DFT results

Q: What does rev-vdW-DF2 give for Al(CH<sub>3</sub>)<sub>2</sub> on Al-terminated Al<sub>3</sub>Ti(110) with 15.0 F atoms per nm² preadsorbed (lateral cell area: 1.4 nm²) (remark: the surface itself rearranges; the layer has a lower arrangement that the search missed; may include a further rebuilding of the surface)?
A: The adsorbate net charge from Bader charge analysis is 0.93 e, the ΔΦ<sub>ads</sub> is -0.05 eV and the ω<sub>max</sub> of the adsorbate (harmonic) is 3013 cm⁻¹.

Task: estimate the rev-vdW-DF2 result for atomic Si adsorbed on Si-terminated IrSi(011) (axes b < a < c) precovered with 7.6 Si per nm² (lateral cell area: 1.57 nm²).
Answer: adsorbate net charge from Bader charge analysis 0.22 e, ΔΦ<sub>ads</sub> 0.10 eV and ω<sub>max</sub> of the adsorbate (harmonic) 301 cm⁻¹

Q: What does r2SCAN+rVV10 give for SiHCl3 adsorbed on bare GaAs(110) (coverage 0.74 per nm², intact) (remark: at best metastable, as a reacted form is lower in r2SCAN+rVV10)?
A: The Q<sub>Bader</sub>(adsorbate), net is -0.01 e and the adsorbate-induced shift of the vacuum level is -0.33 eV.

Q: What does r2SCAN+rVV10 give for EtOH adsorbed on AlN(10-10), with one NH2 on each top Al and one H on each top N (undissociated, 1.08 molecules/nm²)?
A: The Q<sub>Bader</sub>(adsorbate), net is -0.07 e and the adsorbate-induced shift of the vacuum level is -0.07 eV.

Q: What does r2SCAN+rVV10 give for acetic acid adsorbed on fluorinated α-Al2O3(0001), with 5.1 terminal F and 5.1 bridging F per nm² (undissociated, 0.73 molecules/nm²) (remark: a bond of the surface opens)?
A: The Q<sub>Bader</sub>(adsorbate), net is 0.02 e and the adsorbate-induced shift of the vacuum level is -1.34 eV.

Task: estimate the rev-vdW-DF2 result for Hf(NH2)Cp2Cl adsorbed on Hf/N-terminated HfN(100).
Answer: adsorbate net charge from Bader charge analysis -1.11 e, adsorption-induced work function shift Δφ for a surface area of 1.54 nm² per adsorbate 0.03 eV and ω<sub>max</sub> of the adsorbate (harmonic) 3458 cm⁻¹

Q: What does rev-vdW-DF2 give for SiCl<sub>2</sub> adsorbed on Ru/Si-terminated CsCl-type RuSi(110) precovered with 14.4 Si per nm² (lateral cell area: 0.97 nm²) (remark: the surface itself rearranges)?
A: The adsorbate net charge from Bader charge analysis is -0.23 e, the ΔΦ<sub>ads</sub> is 0.39 eV and the ω<sub>max</sub> of the adsorbate (harmonic) is 518 cm⁻¹.

Q: What does rev-vdW-DF2 give for CH<sub>3</sub>CH<sub>2</sub>CH on Rh(100)?
A: The adsorbate net charge from Bader charge analysis is -0.24 e, the adsorption-induced work function shift Δφ for a surface area of 1.16 nm² per adsorbate is -0.42 eV and the ω<sub>max</sub> of the adsorbate (harmonic) is 3015 cm⁻¹.

Q: What does rev-vdW-DF2 give for C<sub>2</sub>H<sub>5</sub> on Ir(100)?
A: The adsorbate net charge from Bader charge analysis is -0.05 e, the adsorption-induced work function shift Δφ for a surface area of 1.19 nm² per adsorbate is -0.38 eV and the ω<sub>max</sub> of the adsorbate (harmonic) is 2989 cm⁻¹.

Q: What does rev-vdW-DF2 give for SiH<sub>3</sub>SiHSiH<sub>3</sub>* on N(CH<sub>3</sub>)<sub>2</sub>-precovered Si-terminated t-MoSi<sub>2</sub>(112) (4.0 N(CH<sub>3</sub>)<sub>2</sub> per nm²) (lateral cell area: 1.24 nm²)?
A: The adsorbate net charge from Bader charge analysis is -0.13 e, the ΔΦ<sub>ads</sub> is 0.38 eV and the ω<sub>max</sub> of the adsorbate (harmonic) is 2181 cm⁻¹.

Q: What does rev-vdW-DF2 give for SiH<sub>2</sub>CH<sub>3</sub>* on CH<sub>3</sub>-precovered Si-terminated t-WSi<sub>2</sub>(112) (4.8 CH<sub>3</sub> per nm²) (lateral cell area: 1.24 nm²) (remark: the surface itself rearranges)?
A: The adsorbate net charge from Bader charge analysis is -0.34 e, the ΔΦ<sub>ads</sub> is -0.05 eV and the ω<sub>max</sub> of the adsorbate (harmonic) is 3029 cm⁻¹.

Task: estimate the rev-vdW-DF2 result for atomic Ru bound to the oxygen-modified Ru(10-15) surface (11.8 O adatoms per nm²) (lateral cell area: 1.35 nm²) (remark: the layer rearranges into a higher form than its reference, and a lower one may exist; the search may have missed a lower arrangement of the layer).
Answer: adsorbate net charge from Bader charge analysis 0.88 e, ΔΦ<sub>ads</sub> -0.02 eV and ω<sub>max</sub> of the adsorbate (harmonic) 333 cm⁻¹

Task: estimate the r2SCAN+rVV10 result for SiMe4 adsorbed on 4H-SiC(0001), with one H on each top Si atom (undissociated, 1.02 molecules/nm²).
Answer: Q<sub>Bader</sub>(adsorbate), net -0.01 e and adsorbate-induced shift of the vacuum level -0.02 eV

Q: What does rev-vdW-DF2 give for AlH3(N(CH3)3) adsorbed on Al-terminated γ-TiAl(110) precovered with 8.8 Cl per nm² (lateral cell area: 1.37 nm²) (remark: the surface itself rearranges; the layer rearranges into a lower form than its reference; an adsorbed state may be short-lived; it may split as it lands; the layer has a lower arrangement that the search missed; the search may have missed a lower arrangement of the layer; may include a further rebuilding of the surface; the layer is metastable)?
A: The adsorbate net charge from Bader charge analysis is -0.14 e, the ΔΦ<sub>ads</sub> is -1.06 eV and the ω<sub>max</sub> of the adsorbate (harmonic) is 3067 cm⁻¹.

Q: What does r2SCAN+rVV10 give for Ta(NMe2)5 adsorbed on bare monoclinic HfO2(001) (undissociated, 0.95 molecules/nm²) (remark: partly dissociated, with a bond stretched by over 18%; the clean slab may have lower forms; at best metastable, as a reacted form is lower in r2SCAN+rVV10)?
A: The Q<sub>Bader</sub>(adsorbate), net is 0.14 e and the adsorbate-induced shift of the vacuum level is -1.31 eV.

Task: estimate the rev-vdW-DF2 result for CH<sub>3</sub>CH<sub>2</sub>CHC* on Al-terminated Ni<sub>2</sub>Al<sub>3</sub>(10-11).
Answer: adsorbate net charge from Bader charge analysis -2.64 e, adsorption-induced work function shift Δφ for a surface area of 1.21 nm² per adsorbate 0.03 eV and ω<sub>max</sub> of the adsorbate (harmonic) 3003 cm⁻¹

Q: What does rev-vdW-DF2 give for H atom on Ni-terminated δ-Ni<sub>2</sub>Si(100) with axes b < a < c and a precoverage of 19.1 Si atoms nm⁻² (lateral cell area: 1.05 nm²) (remark: the surface itself rearranges; the layer rearranges into a lower form than its reference; an adsorbed state may be short-lived)?
A: The adsorbate net charge from Bader charge analysis is -0.62 e, the ΔΦ<sub>ads</sub> is 0.03 eV and the ω<sub>max</sub> of the adsorbate (harmonic) is 2043 cm⁻¹.

Q: What does rev-vdW-DF2 give for atomic O adsorbed on Si-terminated MnP-type RhSi(011) (axes b < a < c) precovered with 15.2 Si per nm² (lateral cell area: 1.58 nm²)?
A: The adsorbate net charge from Bader charge analysis is -1.61 e, the ΔΦ<sub>ads</sub> is 0.06 eV and the ω<sub>max</sub> of the adsorbate (harmonic) is 584 cm⁻¹.

Task: estimate the rev-vdW-DF2 result for SiH<sub>2</sub>Cl on Si-terminated NbSi<sub>2</sub>(10-12) with 13.7 preadsorbed Si atoms per nm² (lateral cell area: 1.53 nm²) (remark: the surface itself rearranges; the layer has a lower arrangement that the search missed).
Answer: adsorbate net charge from Bader charge analysis -0.09 e, ΔΦ<sub>ads</sub> 0.18 eV and ω<sub>max</sub> of the adsorbate (harmonic) 2156 cm⁻¹

Q: What does r2SCAN+rVV10 give for CoCp2 adsorbed on bare wurtzite ZnO(10-10) (undissociated, 0.75 molecules/nm²) (remark: the gap nearly closes, so it's sensitive to the cell and method)?
A: The Q<sub>Bader</sub>(adsorbate), net is 0.15 e, the adsorbate-induced shift of the vacuum level is -0.99 eV and the absolute net spin population of the adsorbate from Hirshfeld analysis is 0.94 μB.

Task: estimate the rev-vdW-DF2 result for AlH3(N(CH3)3) adsorbed on Al/Ni-terminated NiAl(110) precovered with 3.0 Me-amd per nm² (1.64 nm² cell, Me-amd: N,N'-dimethylacetamidinate).
Answer: adsorbate net charge from Bader charge analysis 0.01 e, ΔΦ<sub>ads</sub> 0.03 eV and ω<sub>max</sub> of the adsorbate (harmonic) 3051 cm⁻¹

Task: estimate the rev-vdW-DF2 result for SiI3OCH(CH2N(CH3)2)(CH3) adsorbed on Ni/Si-terminated NiSi(111) precovered with 10.4 O per nm² (lateral cell area: 1.54 nm²) (remark: the surface itself rearranges; the layer rearranges into a lower form than its reference; an adsorbed state may be short-lived; the layer has a lower arrangement that the search missed; may include a further rebuilding of the surface).
Answer: adsorbate net charge from Bader charge analysis 0.12 e, ΔΦ<sub>ads</sub> -1.08 eV and ω<sub>max</sub> of the adsorbate (harmonic) 3076 cm⁻¹

Q: What does rev-vdW-DF2 give for adsorbed Si<sub>3</sub>H<sub>8</sub> on the silicon-terminated (111) surface of C54-phase TiSi<sub>2</sub> already bearing 13.2 fluorine adatoms per square nanometer (lateral cell area: 1.36 nm²) (remark: the surface itself rearranges; the layer rearranges into a lower form than its reference; it may split as it lands; the layer has a lower arrangement that the search missed; the search may have missed a lower arrangement of the layer; may include a further rebuilding of the surface; the layer is metastable)?
A: The adsorbate net charge from Bader charge analysis is 0.05 e, the ΔΦ<sub>ads</sub> is -0.14 eV and the ω<sub>max</sub> of the adsorbate (harmonic) is 2187 cm⁻¹.

Q: What does rev-vdW-DF2 give for ZrCpCl2 adsorbed on Al-terminated D023-ZrAl3(110)?
A: The adsorbate net charge from Bader charge analysis is -0.55 e, the adsorption-induced work function shift Δφ for a surface area of 1.47 nm² per adsorbate is -0.14 eV and the ω<sub>max</sub> of the adsorbate (harmonic) is 3162 cm⁻¹.

Task: estimate the rev-vdW-DF2 result for CH<sub>3</sub>N adsorbed on the Al/Ru-terminated RuAl(110) surface.
Answer: adsorbate net charge from Bader charge analysis -0.92 e, adsorption-induced work function shift Δφ for a surface area of 1.01 nm² per adsorbate -0.32 eV and ω<sub>max</sub> of the adsorbate (harmonic) 2967 cm⁻¹

Q: What does r2SCAN+rVV10 give for SiHMe3 adsorbed on Si(111), with one Cl on each top Si atom (undissociated, 0.87 molecules/nm²)?
A: The Q<sub>Bader</sub>(adsorbate), net is 0.00 e and the adsorbate-induced shift of the vacuum level is 0.20 eV.

Q: What does rev-vdW-DF2 give for BBr<sub>2</sub> on Mo(111) (remark: some starts fell apart, so it may be short-lived)?
A: The adsorbate net charge from Bader charge analysis is -0.84 e, the adsorption-induced work function shift Δφ for a surface area of 1.2 nm² per adsorbate is 0.12 eV and the ω<sub>max</sub> of the adsorbate (harmonic) is 548 cm⁻¹.

Task: estimate the rev-vdW-DF2 result for CoH(PF3)4 adsorbed on Si-terminated CoSi2(111) precovered with 8.1 H per nm² (1.49 nm² cell) (remark: the layer has a lower arrangement that the search missed).
Answer: adsorbate net charge from Bader charge analysis -0.12 e, ΔΦ<sub>ads</sub> 0.16 eV and ω<sub>max</sub> of the adsorbate (harmonic) 1879 cm⁻¹